Simulation summary

rev-vdW-DF2 run on SiBr2I2 adsorbed on Si-terminated TiSi(210) (axes b < c < a) (remark: this method missed its lab check; an adsorbate has partly split; some starts fell apart, so it may be short-lived) finished: adsorption energy (negative if bound) = -2.22 eV, formation energy (against HBr(g), SiH4(g), HI(g) and H2(g)) = -5.04 eV